Simulation summary

## Be diffusion along the Σ5 (210)[001] symmetric tilt grain boundary in fcc Rh
DFT-r2SCAN results
remark: this method missed its lab check
migration energy of the Be interstitial or interstitialcy along [001]: 1.71 eV
migration energy of the Be interstitial or interstitialcy along [12̄0]: 2.32 eV